Calculated properties

* tetragonal Ca₂Tm₅S₈ (I4/mmm), (0 0 1) slab: r2SCAN surface energy σ 0.64 J m-2
* monoclinic ordered K₀.₂₅Na₀.₇₅BaMgGaSe₄ (C2): r2SCAN volumetric mass density 4.28 g/cc, signed distance to the hull of all other phases (positive above) 36 meV atom⁻¹, E_coh per atom 3.69 eV/atom
* tetragonal MnPd₈ (I4/mmm): PBEsol phonon contribution to the resistivity at T = 300 K along the best-conducting axis 8.92 uOhm cm, average phonon-limited current spin polarization 41 %, absolute value of the average spin polarisation of the phonon-limited current 41 %, phonon-limited current spin polarization P, maximized over direction 42 %
* orthorhombic Mg₃P₁₆Te₃ (Pmn2₁): r2SCAN+rVV10 formation energy per atom -0.23 eV/atom
* monoclinic ordered TlAgHg₀.₅Zn₁.₅As₂Se₆ (C2): r2SCANh calculated smallest valence-to-conduction band separation at the same k-point 1.99 eV, volumetric mass density 5.92 g/cc, signed distance to the hull of all other phases (positive above) -4 meV atom⁻¹
* TiZnGe (Cmcm): r2SCAN (remark: the magnetic order is undecided) largest local moment 0.23 μB, μ0M 0.08 T, magnitude of the spin polarisation of the Fermi-level density of states 19 %, E(lowest non-FM order) − E(FM) 3 meV per magnetic atom
* rhombohedral Sc₃Mg₇N₂ (R3̄m): r2SCAN shear modulus μ 43 GPa, tensile modulus 106 GPa
* orthorhombic GeSb₂O₅ (Cmc2₁): r2SCAN+rVV10 volume per atom 13.9 A^3/atom
* tetragonal Be₆SiO₈ (I4̄2m), temperature: 300: r2SCAN phonon thermal conductivity κph in the direction where it is highest, from the Boltzmann equation with r2SCAN at 300 K 102.96 W m⁻¹ K⁻¹, κL (avg., isotopically pure, 300 K, r2SCAN-BTE) 101.81 W m⁻¹ K⁻¹, 4ph scattering rate Γ_4ph normalised by the total rate for heat-carrying modes at 300 K (BTE with r2SCAN force constants) 2.0 %, r2SCAN BTE mean free path Λ50 at 50% thermal conductivity accumulation at 300 K 98.3 nm, lattice thermal conductivity along the a axis at 300 K from the Boltzmann transport equation with r2SCAN 102.96 W m⁻¹ K⁻¹, κL along b at 300 K (r2SCAN, phonon BTE) 102.96 W m⁻¹ K⁻¹
* CuSe (P-3m1): r2SCAN shear modulus μ 23 GPa, tensile modulus 64 GPa
* tetragonal HgGeF₆ (P4₂/m): r2SCAN volume per atom 12.1 A^3/atom
* monoclinic Sb₂TeS₂ (Pm): r2SCAN+rVV10 volumetric mass density 5.21 g/cc, E_coh per atom 3.07 eV/atom
* tetragonal Ba₂TaO₄ (I4/mmm): the Boltzmann equation for a metal (r2SCAN, scaled by Ziman's formula, with PBEsol's spin-orbit correction) electrical resistivity due to phonon scattering at 77 K in the Ziman approximation, using r2SCAN with any correction for spin-orbit interaction 4.44 uOhm cm
* MgZn3Se4 (I-42m): HSE06 calculated electronic band gap 2.74 eV
* trigonal Ti₄Sn₅O₁₈ (P321): r2SCAN volumetric mass density 5.91 g/cc, signed distance to the hull of all other phases (positive above) 67 meV atom⁻¹, E_coh per atom 5.64 eV/atom
* cubic Sr₂RhCd (Fm3̄m): r2SCAN width of the hyperbolic energy window 0.00 eV, C* (CIE L*C*h) 6, lightness index L* 80, a* (CIE 1976 L*a*b*) 4, CIE 1976 colour parameter b* 5, lowest of the three principal plasma energies 4.92 eV
* orthorhombic CuNb₂HSe₂S₂ (Pmma): r2SCAN with independent particles and HSE06's gap, where absorption reaches 1 per μm (remark: by direct transitions alone, 0.85 eV above the indirect gap) optical absorption edge taken at α = 1 μm⁻¹ 1.61 eV
* orthorhombic Cs₃TaTe₄ (Pnma), temperature: 300: Boltzmann equation in PET-MAD, on a structure that the potential relaxed and DFT didn't mean relative phonon linewidth at 300 K (BTE, machine-learning potential) 11.44 %
* tetragonal Ba₂Sr₄PbFe₄O₁₀Cl₆ (P4/mmm), (0 0 1) slab: r2SCAN+U surface energy σ 0.03 J m-2
* GaAl4N5 (R3m), temperature: 300, grain: 20: Boltzmann equation in r2SCAN mean ratio of phonon line width to phonon frequency at 300 K (DFT-BTE, r2SCAN) 0.21 %, relative coherence contribution to the lattice thermal conductivity at 300 K (BTE, r2SCAN) 0.36 %
* cubic LaInSe₂ (Fd3̄m): r2SCAN+rVV10 shear modulus μ 19 GPa, tensile modulus 50 GPa
* cubic Cu₃Ge₂Si₃P₆ (I4̄3m), (1 0 0) slab: r2SCAN (remark: may be polar) surface energy σ 0.96 J m-2
* tetragonal Sn₅PoTe₄ (I4mm): r2SCAN+rVV10 net magnetization 0.00 μB per atom
* rhombohedral BeWN₂ (R3m), temperature: 300: r2SCAN phonon thermal conductivity κph in the direction where it is highest, from the Boltzmann equation with r2SCAN at 300 K 53.10 W m⁻¹ K⁻¹, κL (avg., isotopically pure, 300 K, r2SCAN-BTE) 49.15 W m⁻¹ K⁻¹, 4ph scattering rate Γ_4ph normalised by the total rate for heat-carrying modes at 300 K (BTE with r2SCAN force constants) 2.9 %, r2SCAN BTE mean free path Λ50 at 50% thermal conductivity accumulation at 300 K 93.8 nm, lattice thermal conductivity along the a axis at 300 K from the Boltzmann transport equation with r2SCAN 53.10 W m⁻¹ K⁻¹, κL along b at 300 K (r2SCAN, phonon BTE) 53.10 W m⁻¹ K⁻¹
* monoclinic Li₃LuZr₃Ni₄In₃Bi (Cm): HSE06 volume per atom 16.9 A^3/atom
* monoclinic Ni₃P₂ (C2/m): r2SCAN, Reuss's bound at 300 K bulk modulus in the Reuss approximation at T = 300 K from the r2SCAN meta-GGA 155.4 GPa
* tetragonal ZnGa₂SnP₄ (I4̄2m), temperature: 300, grain: 20: r2SCAN r2SCAN BTE lattice thermal conductivity along c at 300 K 48.78 W m⁻¹ K⁻¹
* cubic Y₂NiIr (Fm3̄m), (1 1 0) slab, treated as non-magnetic: r2SCAN surface energy σ 1.29 J m-2
* trigonal Ni₂Be₂Si (P3m1): r2SCAN shear modulus μ 96 GPa, tensile modulus 242 GPa
* InSbO3 (Pnma): r2SCAN electronic contribution to the dielectric constant from r2SCAN 5.43
* triclinic Li₈TaO₆ (P1̄): HSE06 with independent particles, at long wavelengths static-limit birefringence Δn(0) at the HSE06 independent-particle level 0.034, static refractive index (HSE06, independent-particle approximation) 1.80
* MnAl6C5 (P2/c): r2SCAN with the gap of HSE06, with independent particles film k at 248 nm 1.07, real part of the film's complex refractive index at 248 nm 3.34